Calculated properties

| Formula | Symmetry | Case | Method | Remark | Result |
|---|---|---|---|---|---|
| Sc(acac)3 adsorbed on Al/Sc-terminated Al3Sc(111) precovered with 15.3 Al per nm² | - | 2.03 nm² cell, acac: acetylacetonate | r2SCAN+rVV10//rev-vdW-DF2 | the same calculation in rev-vdW-DF2 missed its lab check on clean surfaces; the surface itself rearranges; an adsorbed state may be short-lived | E_ads (negative if bound) -2.04 eV |
| Ge(100)-2×1 with the dangling bond of every dimer atom saturated by one H | - | etch step (*Ge)2(*GeH)Ge(OH) + H2O(g) + NH3(g) → (*Ge)2Ge(OH)2 + *GeH2 + NH3(g) (H2O breaking the Ge-Ge dimer bond, with NH3 as the proton's relay), simulation cell of 1.28 nm² | HSE06-D3(BJ)//r2SCAN+rVV10 with a ωB97M-V cluster correction | not checked against measurements; other bonds change too | overall reaction energy (isolated reactants to isolated products) -0.29 eV; reaction energy before product desorption (relative to isolated reactants) -0.73 eV; energy required to desorb the volatile reaction product 0.45 eV |
| amorphous In-Ga-Zn oxide (In:Ga:Zn = 2:3:1) | - | In atom (with a share of the trapped electrons; neighbours O at 2.10, 2.12 and 2.15 Å; nearest metal In at 2.72 Å; 2.02 Å from the defect) at an O vacancy (charge 0; the missing O was bonded to 3 In; nearest metals In at 1.8 Å, In at 2.0 Å, In at 2.5 Å, Zn at 3.4 Å and Ga at 3.5 Å) | LAK on r2SCAN geometries | such values missed their lab check, which had only other elements; a learned potential made the glass | ¹¹⁵In quadrupolar coupling constant C_Q -308 MHz; quadrupole asymmetry parameter η 0.71 |
| a-InGaZnO4 (6.9 OH/nm²) | - | O atom (in C6H15O3Ti; bonded to C and Ti, and to Ga of the surface) of the adsorbed product of the step O-Ti(OiPr)3* + H2O → O-Ti(OH)(OiPr)2* + iPrOH (earlier: Ti(OiPr)4 binds at O-H and loses OiPr as iPrOH), surface concentration Γ = 0.86 nm⁻² | r2SCAN ΔSCF on r2SCAN+rVV10 geometries | not checked against measurements; one small patch, and a learned potential made the glass; the surface is metastable, as it has a lower form; the product may have lower forms | O 1s CLS relative to the O bonded to C and Ti in gas-phase titanium(IV) isopropoxide, Ti(OiPr)4 0.20 eV; initial-state part of the O 1s shift (relative to O bonded to C and Ti in gaseous Ti(OiPr)4) 0.95 eV; final-state (screening) part of the O 1s shift (relative to O bonded to C and Ti in gaseous Ti(OiPr)4) -0.75 eV |
| a shorted capacitor of polar (Pca21) HfO2 (001) between Co-ended CoSi2(001) electrodes | - | 8 cation planes thick, fluorite-type CoSi2 strained to fit the film, abrupt single-domain model, polarization counted from cubic fluorite, polarized from bottom to top, with one O moved from the film's outermost layer into the electrode at the bottom interface, one per 52 Å², neutral cell | PBEsol with a finer k-mesh on r2SCAN+rVV10 geometries | the same calculation in r2SCAN+rVV10 missed its lab check; the electrode is strained by up to 5.6% | total-energy change for uptake of that oxygen atom by the electrode 2.69 eV |
| the reaction Ru(Cp)* → Ru* + (Cp)* on Al-terminated RuAl(100) precovered with 7.4 Al per nm² | - | 1.07 nm² cell | harmonic transition-state theory on optB88-vdW//rev-vdW-DF2 | the same calculation in rev-vdW-DF2 missed its lab check on clean surfaces' barriers; DFT didn't follow the whole path | log10 of the rate constant of the forward reaction in s⁻¹ at 200 °C -7.0; log10 of the rate constant of the forward reaction in s⁻¹ at 300 °C -3.5; log10 of the rate constant of the forward reaction in s⁻¹ at 400 °C -1.0; log10(k_rev/s⁻¹) at 300 °C, per site at unit coverages 9.7 |
| reaction IrCl(CO)3* → Ir(CO)3* + Cl* on Si-terminated IrSi(011) (axes b < a < c) precovered with 7.6 CH3 per nm² | - | in-plane cell area 1.57 nm² | rev-vdW-DF2 | this method missed its lab check on clean surfaces' barriers; an adsorbed state may be short-lived; the saddle has no imaginary mode on a rigid slab; the surface itself rearranges; the layer rearranges into a higher form than its reference, and a lower one may exist | energy barrier for the surface reaction from the adsorbed initial state 0.90 eV |
| diamond (C) | - | silver substitutional (Ag_C), defect charge -1, total spin 1, approximate point group C3v | PBEsol on HSE06 geometries | - | net unpaired spin on all silver atoms combined 0.40 electrons; net unpaired spin on all carbon atoms combined 1.60 electrons |
| a-In–Ga–Zn–O with cation ratio In:Ga:Zn = 1:2:1 | - | O atom (neighbours Ga at 1.85 Å (which has 4 O), In at 2.01 Å (5 O), In at 2.09 Å (5 O)), quenched structure 5, no defects | DFT-r2SCAN | not checked against measurements; a learned potential made the glass | initial-state oxygen 1s core-electron binding energy minus its mean value in the film without defects -0.61 eV |
| hydroxylated m-HfO2(001) at a bridging OH coverage of 7.6 nm⁻² | - | N atom (in C7H11HfN; bonded to 2 C and Hf, and to Hf of the surface) of the adsorbed product of the step O-H* + O-Hf(C5H5)(NMe2)2* → (O)2Hf(C5H5)(NMe2)* + HNMe2 (earlier: HfCp(NMe2)3 binds at O-H and loses NMe2 as HNMe2), surface concentration Γ = 0.95 nm⁻² | r2SCAN ΔSCF on r2SCAN+rVV10 geometries | its lab check passed, but had no case like this; the product may have lower forms | E_B(N 1s) (adsorbate-free surface E_vac = 0, calibrated to one experimental line) 402.96 eV |
| antipolar orthorhombic (Pbca) HfO2 with Gd on 6.25% of the cation sites and compensating vacancies on 1.56% of the O sites | - | clamped to the polar phase's (111) plane at +3% biaxial strain, in its own lowest orientation, one quasi-random Hf30Gd2O63 cell | r2SCAN+rVV10 | - | cell volume divided by the number of cation sites 34.63 Å^3; mean of the two in-plane normal stresses (positive in tension) 10.1 GPa |
| gaseous TiI2 | - | name: titanium diiodide | binary-encounter-Bethe (BEB) theory on Hartree-Fock orbitals with an ωB97M-V threshold | not checked against measurements | ⟨σ_ion v⟩ for Maxwellian electrons at kT_e = 2 eV 8.3e-16 m³/s; ⟨σ_ion v⟩ for Maxwellian electrons at kT_e = 3 eV 5.9e-15 m³/s; ⟨σ_ion v⟩ for Maxwellian electrons at kT_e = 5 eV 3.2e-14 m³/s; ⟨σ_ion v⟩ for Maxwellian electrons at kT_e = 10 eV 1.3e-13 m³/s |
| AbC AbC → AbC BcA sliding path of parallel bilayer SnS2 | - | stacking sequence read from the bottom up, capital letters denote anions | optB86b-vdW | not checked against measurements; this method probably binds layers somewhat too strongly | AbC AbC-stacked interlayer binding energy 20.09 meV/Å²; ΔE_slide out of AbC AbC stacking 25.20 meV per unit cell; sliding barrier per area out of AbC AbC stacking 2.161 meV/Å²; energy barrier for sliding out of AbC BcA stacking 10.19 meV per unit cell |
| (100) surface of β-ZrF4 with one ZrF4 unit added | - | reaction Zr(OiPr)* + 3 F* → ZrF3(OiPr)(g) at the added Zr atom (originally bonded to 6 F), surface area of 1.54 nm² per cell | RPBE//r2SCAN+rVV10 | not checked against measurements | etch product desorption energy -0.64 eV |
| amorphous Al2O3 on amorphous InGa3Zn2O8 | - | O atom (bonded to 2 Al at 1.77 to 1.78 Å and 1 Ga at 1.83 Å; 2.4 Å from the defect's centre; 0.2 Å into the amorphous Al2O3 from the interface) at an O vacancy (charge 0; 1.9 Å into the amorphous Al2O3 from the interface) in a stack | DFT-HSE06 | one small model of the interface | oxygen partial atomic charge (IAO scheme, ground state) -0.87 e |
| amorphous Ga-Zn oxide (Ga:Zn = 5:1) | - | O atom (neighbours Ga at 1.83 Å (which has 4 O), Ga at 1.84 Å (4 O), Zn at 2.02 Å (5 O)), defect-free, quenched sample 7, 1 eV broadening, energy scale calibrated to ZnO's measured peak | LAK with a full core hole on r2SCAN geometries | such values missed their lab check; a learned potential made the glass | rising-edge energy at 0.25 Mb in the O K-edge absorption spectrum 532.67 eV; O K-edge absorption centroid position in the 528–548 eV window 538.78 eV; position of the 1st of 3 absorption peaks at the O K edge 534.8 eV; E_peak (O K-edge XAS, 2nd of 3 peaks) 542.1 eV; O K-edge absorption peak energy (3rd of 3 peaks) 545.2 eV |
| bare (111)-oriented copper surface | - | surface Cu atom (bonded to 9 Cu, and to N of the adsorbate; 0.2 Å above the adsorbate-free surface's top heavy atom) beside intact adsorbed As(NMe2)3, surface concentration Γ = 1.14 nm⁻² | PBEsol ΔSCF on r2SCAN+rVV10 geometries | its lab check passed, but had no case like this | binding energy of the Cu 2p3/2 photoemission line (zero at the Fermi level, calibrated using one measured line) 932.49 eV; copper 2p3/2 core-electron binding energy shift (ΔCEBE) from the same level in the substrate -0.32 eV |
| 4H-SiC | P63mc | Si on C's site next to a vacancy of C, on the quasi-cubic site of C and the quasi-cubic site of C, net spin 0 μB at charge +2 and 1 μB at charge +1 | DFT-HSE06 | - | (+2/+1) level relative to the valence band maximum 1.22 eV; (+2/+1) level's depth below the conduction band minimum 1.92 eV |
| a-SiO2 (free OH areal density 1.4 nm⁻²) | - | one impact of a neutral 25 eV Ne atom, normal incidence, impact parameters 0.34 Å to O (0.6 Å deep) and 1.46 Å to Si (1.2 Å deep), slab at 0 K, depth measured from the topmost host atom, positive inward | r2SCAN molecular dynamics | one trajectory, not a mean; a learned potential made the glass | distance from the projectile to the nearest atom at 0.8 fs 2.83 angstrom; distance from the projectile to the nearest atom at 5.1 fs 2.19 angstrom; distance from the projectile to the nearest atom at 9.4 fs 1.58 angstrom; distance from the projectile to the nearest atom at 13.6 fs 1.34 angstrom; distance from the projectile to the nearest atom at 16.9 fs 1.62 angstrom; distance from the projectile to the nearest atom at 29.6 fs 2.18 angstrom |
| amorphous In-Zn oxide (In:Zn = 1:3) | - | Zn atom (neighbours O at 1.93, 1.96 and 1.96 Å; H at 1.84 Å; nearest metal In at 3.09 Å; 1.84 Å from the defect) at an O vacancy holding one H (charge +1; as H on metal; the missing O was bonded to 1 In and 3 Zn; nearest metals In at 1.8 Å, Zn at 2.1 Å, Zn at 2.2 Å, Zn at 2.2 Å and In at 3.3 Å) | DFT-r2SCAN | such values missed their lab check; a learned potential made the glass | ⁶⁷Zn NMR quadrupolar coupling parameter C_Q 25.3 MHz; quadrupole asymmetry parameter η 0.34 |
| bare Ta(110) | - | ordered monolayer of the sulfonic acid C6H6O3S (R-SO3H → RSO3* + ½ H2, R = phenyl), 5.21 molecules per nm², 2 per cell | optB88-vdW on rev-vdW-DF2 geometries | this kind of calculation missed its lab check; such changes were mostly too negative; noisy by about 0.05 eV; a packing with broken molecules is lower, so the layer may not last | coating-induced work function change -2.79 eV |
| hydroxylated α-Al2O3(0001) surface with 15.3 bridging OH groups per nm² | - | band of the bend of OH bonded to two Al (mixed with the Al-O stretch of O bonded to two Al and Zn; the 3rd highest in wavenumber of 4 such; 4 modes per cell) at the reacting site after the step O-SiMe3* + ZnEt2 → O-ZnEt* + SiMe3Et (earlier: SiMe3(NMe2) binds at O-H and loses NMe2 as HNMe2), in-plane cell area of 1.4 nm² | r2SCAN+rVV10 | such values missed their lab check in r2SCAN+rVV10; the product may have lower forms; less sure, as it couples to atoms that were held | ω_harm (lowest mode of the band) 797 cm⁻¹; harmonic vibrational frequency of the band's highest mode 818 cm⁻¹ |
| amorphous HfO2 between Ti3AlC(001) electrodes | - | O atom (bonded to 4 Hf at 2.03 to 2.46 Å; 3.2 Å from the defect's centre; 4.5 Å into the amorphous HfO2 from the electrode's outer plane) at Cl on O's site (1.9 Å into the amorphous HfO2 from the electrode's outer plane) in a stack | PBEsol ΔSCF on r2SCAN geometries | atoms' shifts narrowly missed their lab check; one small model of the interface; the stack's own moments are left out; the shift's zero is unsure by a few tenths of an eV | O 1s BE shift (reference: mean peak position in defect-free amorphous HfO2, 3–5.5 Å from the metal) -0.17 eV; O 1s ΔBE, initial-state part (ref. mean line 3–5.5 Å from the metal in defect-free a-HfO2) -0.17 eV; screening part of the O 1s XPS chemical shift, measured from the mean line position 3–5.5 Å away from the metal in amorphous HfO2 with the defect absent 0.00 eV |
| H2O* → OH* + H* on EtCp-precovered Mo(110) (2.3 EtCp/nm²) | - | in-plane cell area 1.75 nm² | RPBE//rev-vdW-DF2 | any barrier to entering the layer is left out | transition-state energy referenced to the vapor-phase reactant 0.75 eV |
| bimolecular gas-phase abstraction step NH2 + Al(CH3)2Cl → NH3 + Al(CH2)(CH3)Cl | - | - | ωB97M-V//ωB97X-D3(BJ) | - | Eckart κ(T) for the highest transition state at T = 100 °C 1; Eckart κ(T) for the highest transition state at T = 200 °C 1; Eckart κ(T) for the highest transition state at T = 300 °C 1; Eckart κ(T) for the highest transition state at T = 400 °C 1 |
| amorphous oxide of In and Ga in the atomic ratio 1:2 | - | In atom (bonded to 5 O; 2.58 Å from the defect) at interstitial H (charge +1; as a hydroxyl; nearest metals Ga at 2.5 Å, In at 2.6 Å, Ga at 2.6 Å, In at 2.7 Å and In at 2.9 Å) | DFT-r2SCAN | not checked against measurements; a learned potential made the glass; without the cell's charged background, about 0.2 eV higher per unit of positive charge; with the core hole its sign may differ | initial-state indium 1s core-electron binding energy minus its mean value in the film without defects 0.69 eV; In 1s binding energy shift in the initial-state approximation, relative to the same atom without the defect 0.41 eV |
| amorphous oxide of In and Ga in the atomic ratio 3:1 | - | O atom (bonded to 3 In; 2.44 Å from the defect) at an O vacancy holding two H (charge +2; as one H on metal and a hydroxyl; the missing O was bonded to 3 In and 1 Ga; nearest metals Ga at 2.0 Å, In at 2.1 Å, In at 2.2 Å, In at 2.4 Å and In at 3.6 Å) | HSE06 on r2SCAN geometries | such values missed their lab check; a learned potential made the glass | ¹⁷O quadrupole coupling C_Q (eQV_zz/h) 4.19 MHz |
| thermal ALD of Rh on Rh(111) using CpRh(butadiene) followed by O3 and then H2 | - | doses: 10 Pa for 2 s then 100 Pa for 10 s then 100 Pa for 10 s, with 5 s purges | a mean-field microkinetic model on optB88-vdW//rev-vdW-DF2 (worse than guessing on published processes) | this model missed its lab check; the precursor already loosens a ligand as it lands; the model has no sink for the precursor's carbon, so any that stays limits growth; no growth of Rh; that may be false, as this functional puts deposition too far uphill; not yet steady | net areal density of Rh atoms added per cycle at 100 °C 0.035 atoms/nm² |
| surface step CH2C(O)CHCHCHC* + O* → CH2C(O)CCHCHC* + OH* on the (111) face of platinum | - | - | r2SCAN+rVV10//rev-vdW-DF2 | not checked against measurements | ΔE of reaction with adsorbates at infinite separation 0.25 eV |
| bare (001) face of tetragonal W2N adopting the β-Mo2N structure | - | ordered monolayer of the thiol C10H5F17S (R-SH → RS* + ½ H2, R = 1H,1H,2H,2H-perfluorodecyl), areal density 2.18 nm⁻², 2-molecule supercell | rev-vdW-DF2 | this kind of calculation missed its lab check; such tilts were far too large | average chain tilt angle with respect to the surface normal 55.5 degrees |
| the aqueous cleavage of the Si-Si bond of SiH(OH)2-SiH3 (a cluster model of silicon) by HF with H3O⁺ | - | 3 further explicit waters, etchant at 1 mol/L, its parts already together, associative path | PBE0-D3(BJ)/SMD//B3LYP-D4 | this method missed its lab check; in ωB97M-V/SMD it lies below a neighboring minimum, so is no barrier from that side | G_rel of the 3rd TS (3 H transfers, T = 25 °C, separated reactants as reference) 68.8 kJ/mol |
| gas-phase dissociative ionization e⁻ + Se(NH2)(NHtBu) → Se(NHtBu)⁺ + NH2 + 2 e⁻ | - | - | CCSD(T)//ωB97X-D3(BJ) | not checked against measurements | reaction threshold energy from thermochemistry at 0 K 9.88 eV |